crystal & symmetry & method & average distance from the Te site to its 6 nearest neighbors [Å] \\
\hline
monoclinic ordered Mg$_{0.25}$Cd$_{0.75}$Te & P2$_{1}$/m & r2SCAN & 3.046 \\
Sn2GeTe3 & C2/c & r2SCAN & 3.124 \\
monoclinic BaSrTl$_{4}$Te$_{4}$ & P2/m & r2SCAN+rVV10 & 3.322 \\
monoclinic Mg$_{6}$Te$_{5}$Se & C2/m & HSE06 & 2.952 \\